Computed values

At the MACE-MPA-0 (machine-learned potential) level, BaCuSbSe3 in P21/m shows a formation energy from the elements of -0.84 eV per atom.

According to WC, tetragonal MgTiIrPt in I-4m2, #119 (remark: doubtful: it includes the strain energy of another functional's geometry) has a formation energy from the elements of -0.79 eV per atom.

At the SevenNet-0 (machine-learned potential) level, monoclinic K2IrO4 in C2/m, #12 shows a formation energy from the elements of -1.19 eV per atom.

At the r2SCAN level, Ga12Sn3Sb6Te2S in Fmm2 shows a formation energy from the elements of -0.19 eV per atom.